{"compound": "MnPd6Cu3", "space_group": "P21/m, monoclinic", "method": "r2SCAN", "average Mn Bader charge [e]": 0.90, "average Pd Bader charge [e]": -0.28, "average Cu Bader charge [e]": 0.26}
{"compound": "CoNiRh4Ga2", "space_group": "P4/mmm, tetragonal", "method": "r2SCAN", "average Co Bader charge [e]": 0.45, "average Ni Bader charge [e]": 0.31, "average Rh Bader charge [e]": -0.50, "average Ga Bader charge [e]": 0.63}
{"compound": "TiRhPdZn", "space_group": "I-4m2, tetragonal", "method": "r2SCAN", "ρλ along the worst axis [×10⁻¹⁶ Ω m²]": 54.3}
{"compound": "VRuRhPt", "space_group": "Pmmm", "method": "r2SCAN", "bulk modulus [GPa]": 292}